{"formula": "clean Mo(110) surface", "case": "surface Mo atom (bonded to 10 Mo, and to 2 F and W of the adsorbate; 0.1 Å below the adsorbate-free surface's top heavy atom) beside intact adsorbed WF6, coverage 0.89 per nm²", "xc": "RPBE ΔSCF on r2SCAN+rVV10 geometries", "remark": "its lab check passed, but had no case like this; partly dissociated, with a bond stretched by over 18%; at best metastable, as a reacted form is lower", "core-level Mo 3d5/2 binding energy (from the Fermi level, calibrated to one measured line) [eV]": 227.88, "core-level Mo 3d5/2 binding-energy shift (relative to the substrate's own line) [eV]": -0.02}